compound & system & functional & remark & Gibbs free energy barrier at 25 °C (largest rise from the reactants or any preceding minimum) [kJ/mol] & log10 k (Eyring, per bond, k in s⁻¹, 25 °C, 1 M etchant) \\
\hline
H₃O⁺-assisted hydrolytic B–F bond scission in aqueous [B(OH)F₂–F]⁻ & 3 additional explicit water molecules, 1 M etchant, dissociative pathway & LC-ωPBE-D3(BJ)/SMD//B3LYP-D4 & this method missed its lab check; rough, as its top isn't a saddle & 82.6 & -1.7 \\